DFT results

Crystal; Space group; System; Functional; Remark; Result
Ir(PF₃)₂(a) → Ir(PF₃)(a) + PF₃(a), IrAl(110), Al/Ir termination; -; -; harmonic transition-state theory on r2SCAN+rVV10//rev-vdW-DF2; "the same calculation in rev-vdW-DF2 missed its lab check on barriers; an earlier saddle may be higher"; "log10 k_fwd (s⁻¹) at 200 °C -1.2; log10 k_fwd (s⁻¹) at 300 °C 1.1; log10 k_fwd (s⁻¹) at 400 °C 2.8; log10(k_rev/s⁻¹) at 300 °C, per site at unit coverages 1.5"
monoclinic (P21/c) HfO2 with Sr on 3.12% of the cation sites and compensating vacancies on 1.56% of the O sites; -; clamped to the polar phase's (111) plane at 0% biaxial strain, in its own lowest orientation, one quasi-random Hf31SrO63 cell; r2SCAN+rVV10; the monoclinic phase is strongly distorted; "mean Z* of Sr 2.68 e; mean Z* of Hf 5.16 e; mean Z* of O -2.58 e"
N on O's site in amorphous In-Zn oxide (In:Zn = 1:3); -; charge 0, with N bonded to Zn at 1.92 Å, Zn at 1.98 Å, Zn at 1.99 Å, In at 2.14 Å; DFT-r2SCAN; a learned potential made the glass; atoms-in-molecules (AIM) charge on that nitrogen atom -1.20 e
thermal ALD recipe for NiAl with Ni(CH₂CHCH₂)₂ dosed before Al(CH₃CH(CH₂)CH₃)3 on (110)-oriented, Al/Ni-terminated NiAl; -; doses: 10 Pa for 2 s then 100 Pa for 10 s, with 5 s purges; a mean-field microkinetic model on optB88-vdW//rev-vdW-DF2 (worse than guessing on published processes); "this model missed its lab check; growth from the precursor alone may be false; the model has no sink for the precursor's carbon, so any that stays limits growth; unlimited, CVD-like growth from an endless supply of gas, off the film's composition, with solid C favoured; the co-reactant alone keeps depositing its own metal; the precursor alone deposits more if its residues can form a compound"; "net per-cycle Al growth at 300 °C 17 atoms/nm²; net per-cycle Ni growth at 300 °C 1.9 atoms/nm²"
InGaZnO₄; No. 10; substitutional fluorine on the oxygen site, ordered cations, ground-state configuration in each charge state; DFT-r2SCAN; not checked against measurements; "lowest diagonal component of the elastic dipole tensor in its principal axes, for charge state +1 and a Fermi level at the valence band edge (positive if it swells the crystal) 1.9 eV; middle eigenvalue of the elastic dipole tensor, charge state +1, EF at the valence band maximum (positive for lattice expansion) 2.9 eV; largest principal value of the elastic dipole tensor in charge state +1 with the Fermi level at the VBM (positive for lattice expansion) 7.1 eV"
Pca2_1 HfO₂ (111) slab in vacuum (3 cation layers); -; polar c axis, 4 O replaced by 2 F apiece on each surface per 45 Å² cell, faces labeled by the as-cut polarization; one-shot HSE06 on r2SCAN+rVV10 orbitals and geometries; "not checked against measurements; the film left that phase as it relaxed, and what it became depends on the search; the k-mesh can miss a band edge"; "IE (positive polar face) 9.87 eV; IP (P⁻ surface) 9.44 eV; EA (positive polar face) 3.60 eV; depth of the conduction band minimum below the vacuum level of the negative polar face 3.18 eV; calculated energy band gap (counting any surface states) 6.26 eV"
HfSiO4; I41/amd; Sn on Hf's site, in its lowest form at each charge; DD-r2SCAN; not checked against measurements; "relaxation volume in charge state 0 -1.8 Å^3; slope of the defect formation energy versus biaxial strain in the (001) plane (tensile positive) for charge state 0 72 meV/%; strain coefficient of the formation energy for uniaxial stress along [100], tension positive, charge state q = 0 34 meV/%"
LaF₃(0001); -; reaction La* + en(g) → La(en)* (en = ethylenediamine) at a top La atom (originally bonded to 9 F), surface unit cell of 1.33 nm²; HSE06-D3(BJ)//r2SCAN+rVV10; not checked against measurements; ΔE_rxn for the ligand-uptake step -1.63 eV
Zr(OH)₃-NHZr(OH)₃ in an aqueous medium; -; before any attack on the bond shown by the dash, its lowest tautomer has a proton moved; ωB97M-V/SMD//B3LYP-D4; -; "Wiberg bond index of the Zr–N bond to the leaving group 0.47; q_IAO(central Zr) 1.72 e; leaving-nitrogen IAO charge -0.98 e; HOMO energy -10.320 eV; energy of the lowest unoccupied molecular orbital (which may be diffuse) 0.493 eV"
bare Si(100), with buckled dimers (p(2×2)); -; "surface Si atom (bonded to 3 Si, and to Si of the adsorbate; 0.2 Å below the adsorbate-free surface's top heavy atom) beside reacted SiMe3(NHSiMe3) (split into C3H9Si (on Si) and C3H10NSi (on Si)), coverage 0.85 per nm²"; r2SCAN on r2SCAN+rVV10 geometries; other products may be lower; "Bader effective charge of silicon in the ground state -0.04 e; Bader charge on Si in the core-hole state, including the charge of the hole -1.42 e"
alpha-quartz SiO2; P3221; Mg on Si's site next to P on Si's site, charge -1, C1 symmetry, local vibrational mode: the 2nd highest of 2, mainly a stretch of O-P, in a phonon gap; DFT-r2SCAN; -; "kinetic energy distribution (KED) fraction for the more strongly contributing of 2 O atoms located 1.56 Å from the defect P 0.39; mode kinetic energy fraction on the defect P 0.14; fractional contribution to the mode's kinetic energy from the smaller contributor of 2 oxygen atoms 1.56 Å from the defect's phosphorus 0.12; kinetic energy distribution (KED) fraction for one oxygen atom in the vicinity of the defect 0.07"
(Li, Si)-codoped w-AlN with Li on 2.08% and Si on 4.17% of cation sites; -; zero stress, one Al₄₅Si₂LiN₄₈ special quasirandom structure (SQS); r2SCAN+rVV10; this method missed its lab check; "ordinary component of the high-frequency dielectric tensor, E ⊥ c 4.20; optical dielectric constant along the c-axis 4.40"
Zr-doped monoclinic (P21/c) HfO₂ with 50% of the cation sites substituted, the dopants filling adjacent cation planes in turn, normal to the polar phase's c axis; -; Hf₁₆Zr₁₆O₆₄ supercell, zero stress; r2SCAN+rVV10; -; "density ρ 8.000 g/cc; effective polar phonon frequency ω_eff 348 1/cm"
solid Cu2(C9H19N2O)2 (C9H19N2O has SMILES CCOC(=NC(C)C)[N-]C(C)C); -; molecular crystal, space group P21/c, Z = 2 in the primitive cell; r2SCAN+rVV10//rev-vdW-DF2; "the same calculation in rev-vdW-DF2 missed its lab check on differences between like compounds; melting and decomposition are ignored; a very soft mode may overstate the entropy and pressure"; "base-10 logarithm of the vapor pressure in Pa at 25 °C -6.9; base-10 logarithm of the vapor pressure in Pa at 100 °C -1.4; base-10 logarithm of the vapor pressure in Pa at 150 °C 1.2; base-10 logarithm of the vapor pressure in Pa at 200 °C 3.2; sublimation temperature at 1 Torr vapor pressure 445 K"
ligand redistribution TiBr₄(g) + AlH(CH₃)₂(g) → TiHBr₃(g) + Al(CH₃)₂Br(g); -; -; collision-limit rate theory on ωB97M-V//ωB97X-D3(BJ); "not checked against measurements; no saddle was found, and the real rate may be far lower"; "upper bound on log10 k_HPL at 100 °C (k in cm³/molecule/s) -9.5; upper bound on log10 k_HPL at 200 °C (k in cm³/molecule/s) -9.5; upper bound on log10 k_HPL at 300 °C (k in cm³/molecule/s) -9.4; upper bound on log10 k_HPL at 400 °C (k in cm³/molecule/s) -9.4"
hexagonal CdS; -; substitutional arsenic on the sulfur site; r2SCAN+rVV10; the spin is unsure; "N_unpaired (q = +3) 0.0; N_unpaired (q = 0) 1; N_unpaired (q = -1) 0.0"
NiO (100) surface, no adsorbates; -; reaction Ni* + Ga(CH3)3(g) → [1 Ga in Ni's place, with 1 CH3 adsorbed]* + Ni(CH3)2(g) at a top Ni atom (originally bonded to 5 O), surface unit cell of 1.38 nm²; HSE06-D3(BJ)//r2SCAN+rVV10; "not checked against measurements; another spin state is close in energy"; conversion-step reaction energy (negative = exothermic) 1.46 eV
surface reaction CHCHC_ads → CCHC_ads + H_ads on Rh(111) with 7.9 × 10¹⁴ cm⁻² of preadsorbed O; -; 1.01 nm² surface supercell; harmonic transition-state theory on rev-vdW-DF2; "this method missed its lab check on clean surfaces' barriers; the layer rearranges into a higher form than its reference, and a lower one may exist; the search may have missed a lower arrangement of the layer"; "log10 k_fwd (s⁻¹) at 200 °C 3.3; log10 k_fwd (s⁻¹) at 300 °C 5.0; log10 k_fwd (s⁻¹) at 400 °C 6.2; log10(k_rev/s⁻¹) at 300 °C, per site at unit coverages 9.8"
Ge–H bond-breaking reaction between HF and the Ge(GeH₃)₃–H cluster model of Ge in water; -; adduct-free direct pathway, 1 M etchant, 3 added explicit waters; LC-ωPBE-D3(BJ)/SMD//B3LYP-D4; "this method missed its lab check; ωB97M-V's barriers for Ge and SiGe are far above those from measured etch rates"; "Gibbs free energy barrier at 25 °C (largest rise from the reactants or any preceding minimum) 150.2 kJ mol⁻¹; base-10 logarithm of the per-bond Eyring rate in s⁻¹ at 25 °C and an etchant concentration of 1 mol L⁻¹ -13.5"
Σ77 (645)[11-2] symmetric tilt grain boundary in bcc W; -; -; DFT-r2SCAN; not checked against measurements; interfacial work of separation 5.13 J m⁻²
the gas-phase dissociative electron attachment e⁻ + CHFCl → CHCl + F⁻; -; -; PBE0-D3(BJ)//ωB97X-D3(BJ); "not checked against measurements; a ground state's spin is unsure"; 0 K thermochemical threshold energy 1.83 eV
amorphous InGaZnO₄ capped with amorphous Al₂O₃; -; "added N atom (bonded to 3 Al at 1.82 to 2.00 Å and 1 In at 2.16 Å; 2.6 Å into the amorphous Al2O3 from the interface) at an O vacancy with added N (charge -1; 2.6 Å into the amorphous Al2O3 from the interface) in a stack"; r2SCAN ΔSCF on HSE06 geometries; "atoms' shifts narrowly missed their lab check; one small model of the interface; includes a wider rearrangement of the stack"; N 1s core-level binding energy referenced to the a-InGaZnO₄ VBM (calibrated against one experimental line) 394.25 eV
Cu(100) with one in four surface atoms substituted by Zr; -; -; RPBE; the added element's arrangement is assumed; electron work function 3.53 eV
AlN; -; carbon interstitial, +2 charge state, excluding phonon scattering by free carriers, isotropic average; r2SCAN + T-matrix and Boltzmann transport; "this method missed its lab check on dopants that give free carriers; the defect's scattering is probably a little low"; "defect concentration nd that lowers κL by 10% at 300 K 2.4e+18 per cm³; defect concentration nd that lowers κL by 50% at 300 K 3.6e+19 per cm³"
hydroxylated α-Al2O3(0001), with 15.3 bridging OH per nm²; -; "Br atom (bonded to Ti; accepting an H bond from O; one of 4 alike) of intact adsorbed TiBr4, coverage 0.73 per nm²"; PBEsol ΔSCF on r2SCAN+rVV10 geometries; its lab check passed, but had no case like this; Br 3d5/2 binding energy (referenced to the vacuum level of the adsorbate-free surface, calibrated to one measured line) 72.42 eV
gas-phase dissociative ionization e⁻ + AsH2(OtBu) → AsH2⁺ + OtBu + 2 e⁻; -; -; B2GP-PLYP-D3(BJ)//ωB97X-D3(BJ); not checked against measurements; 0 K thermochemical threshold energy 12.20 eV
SiClI₃ surface species on a NiSi₂(111) slab with silicon termination; -; -; detailed balance with unit sticking on r2SCAN+rVV10//rev-vdW-DF2; the same calculation in rev-vdW-DF2 missed its lab check on binding energies; "log10 of the desorption rate constant in s⁻¹ at 200 °C 10.6; log10 of the desorption rate constant in s⁻¹ at 300 °C 11.7; log10 of the desorption rate constant in s⁻¹ at 400 °C 12.4"
Si(110)/SiO₂/HfO₂ stack; -; "Hf atom (bonded to 5 O at 1.91 to 2.17 Å; 2.3 Å into the amorphous HfO2 from the SiO2/HfO2 interface nearest the channel's upper face) in a stack"; PBEsol ΔSCF on HSE06 geometries; "atoms' shifts narrowly missed their lab check; one small model of the interface; a final state kept from drawing electrons into an empty level; the frozen core made Hf's shifts 21% too large in test molecules"; "Hf 4f chemical shift from the average binding energy in the bulk-like region of the amorphous HfO₂ 0.16 eV; initial-state shift ΔEB of the Hf 4f level relative to its mean in the interior of the amorphous HfO₂ 0.07 eV; electronic relaxation contribution to the Hf 4f BE shift from the average over interior hafnium atoms of the amorphous HfO₂ 0.09 eV"
amorphous Ga₂O₃; -; "Ga atom (neighbours O at 1.82, 1.91 and 1.92 Å; nearest metal Ga at 2.84 Å; 2.06 Å from the defect) with the most spin in its sphere at interstitial H (charge 0; as a hydroxyl; nearest metals Ga at 2.1 Å, Ga at 2.4 Å, Ga at 2.6 Å, Ga at 2.9 Å and Ga at 3.4 Å)"; DFT-r2SCAN; "not checked against measurements; a learned potential made the glass; this method's Ga and In couplings were 30 to 70% too small in two measured radicals; the isotropic part lacks core polarization; this form is never the stable one in HSE06"; "isotropic hyperfine coupling a_iso of gallium-69 2812 MHz; principal ⁶⁹Ga hyperfine coupling constant of smallest magnitude 2726 MHz; principal ⁶⁹Ga hyperfine coupling constant of intermediate magnitude 2734 MHz; largest-magnitude ⁶⁹Ga A-tensor principal component 2975 MHz"
CH₃O-covered Al-terminated Al₃Ti(110); -; 1.4 nm² surface supercell; r2SCAN+rVV10//rev-vdW-DF2; "not checked against measurements; the surface itself rearranges"; "average formation energy per adsorbate at a coverage of 8.6 nm⁻², relative to gas-phase CH₄, H₂O and H₂ -0.19 eV; average formation energy per adsorbate at a coverage of 10.0 nm⁻², relative to gas-phase CH₄, H₂O and H₂ -0.17 eV"
the gas-phase silylation RhCl(CO)2 + SiH2Cl2 → Rh(SiHCl2)(CO)2 + HCl; -; -; transition-state theory with Eckart tunneling on r2SCAN-D4//ωB97X-D3(BJ); "not checked against measurements; a lower saddle may exist"; "log₁₀[k∞(100 °C)/(cm³ molec⁻¹ s⁻¹)] -13.6; log₁₀[k∞(200 °C)/(cm³ molec⁻¹ s⁻¹)] -13.8; log₁₀[k∞(300 °C)/(cm³ molec⁻¹ s⁻¹)] -13.9; log₁₀[k∞(400 °C)/(cm³ molec⁻¹ s⁻¹)] -13.9"
surface reaction TiH(NH)_ads → Ti(NH)_ads + H_ads on TiN(100), N/Ti termination; -; -; RPBE//rev-vdW-DF2; this method puts whole depositions too far uphill; ΔE of reaction with adsorbates at infinite separation 1.15 eV